Calculated properties

When trigonal Ta2Sn3S6Se4 (space group P3m1, #156) (pressurized to 1 GPa) is calculated with rev-vdW-DF2, the density of states within about 0.4 eV of the Fermi level is 0.282 states/eV per atom.

When trigonal VMo2Si3C6 (space group P3m1, #156) is calculated with TASK (remark: doubtful: the average over energy may be far from the value at the Fermi level itself, and can even change the other way), the density of states within about 0.4 eV of the Fermi level is 0.400 states/eV per atom.

When tetragonal Ru2Cu3PtAl6 (space group P4/mmm, #123) is calculated with TPSS, the density of states within about 0.4 eV of the Fermi level is 0.279 states/eV per atom.

When BeZnPb2As4 (space group Fmm2) is calculated with r²SCAN, the density of states within about 0.4 eV of the Fermi level is 0.097 states/eV per atom.